Computed values

- Cr3 Ir1 (Pm-3n, cubic), (001) plane strained biaxially by +3%: mBEEF theoretical band gap 0.0 eV [experimental value: unstrained Cr3 Ir1 (Pm-3n): band gap = 0 eV (a metal, no gap)]